PBEsol gives a (100) slab of FeB-type HfSi (film 10.2 angstroms in thickness) a surface energy of 2.70 J/m^2.
PBE predicts that the (11-20) surface of HgZnS2 [P3m1] (7.9 Å film) (remark: doubtful: it includes the strain energy of another functional's geometry) has a surface energy of 0.23 J/m^2.
SevenNet-0 (machine-learned potential) gives a (001) slab of ScAlO3 [C2/m] (film 11.5 angstroms in thickness) a surface energy of 1.48 J/m^2.
LDA gives a (001) slab of orthorhombic PtGe (film 12.1 angstroms in thickness) a surface energy of 1.50 J/m^2.